Task: estimate the LDA result for tetragonal AgNi$_2$AlTe$_4$ (I$\bar{4}$2m).
Answer: atomic volume 25.5 Å³/atom

Q: What does PET-OMat-S (machine-learned potential) give for trigonal Fe$_2$Ni (P$\bar{3}$m1) (-2% (11$\bar{2}$0) biaxial strain)?
A: The atomic volume is 11.1 Å³/atom.

Task: estimate the r²SCAN result for cubic trinickel silicide (Fm$\bar{3}$m).
Answer: atomic volume 10.5 Å³/atom

Q: What does GGA-PBEsol give for orthorhombic Ta$_{11}$Cr (Cmmm) (+2.4% (001) biaxial strain)?
A: The atomic volume is 17.5 Å³/atom.

Task: estimate the MACE-MPA-0 (machine-learned potential) result for monoclinic SnHg$_5$Se$_5$Te (P2/m) (P = 3 GPa).
Answer: atomic volume 24.5 Å³/atom

Q: What does PET-MAD-S 1.6 (machine-learned potential) give for Ti2GaN (P63/mmc) (+1.6% uniaxial strain along [1-100])?
A: The atomic volume is 13.1 Å³/atom.

Q: What does r2SCAN+SOC give for tetragonal La$_2$Pd$_4$Al$_3$Si (P$\bar{4}$m2) (+1.6% (100) biaxial strain)?
A: The atomic volume is 19.7 Å³/atom.

Task: estimate the GGA-PBEsol result for tetragonal BiSeO (I4/mmm).
Answer: atomic volume 20.2 Å³/atom